The Sn–vacancy complex (Sn_In–V_Ga) in IGZO in P2/m, no. 10 (chemically ordered cations, lowest-energy relaxed structure in each charge state) was studied in DFT (r2SCAN) (remark: not checked against measurements), where its charge-state -2 relaxation volume, Fermi level pinned to the valence band edge equals 0.9 Å^3, its relaxation volume ΔV_rel of the -2 charge state, Fermi energy at the conduction band edge equals -5.4 Å^3, its strain derivative of the defect formation energy, dE_f/dε, for biaxial tension in the (001) plane, q = -2, E_F at the VBM equals -146 meV/% and its strain coefficient of the formation energy for uniaxial stress along [100], tension positive, charge state q = -2, E_F = VBM equals -12 meV/%.

Sn at an interstitial site (Sn_i) in c-silicon (in the lowest-lying minimum on its diffusion path) was studied in DFT (r2SCAN) (remark: this method missed its lab check), where its charge-state +2 relaxation volume, Fermi level pinned to the valence band edge equals 23.6 Å^3 and its relaxation volume ΔV_rel of the +2 charge state, Fermi energy at the conduction band edge equals 17.9 Å^3.